Calculated properties

Crystal  Symmetry  Case  Method  Remark  Directional harmonic mean hole mass ⟨1/m_h*⟩⁻¹ [mₑ]
rubidium hexafluorosilicate  Fm-3m, #225  on the lattice of K2SiF6  r2SCAN  doubtful  6.772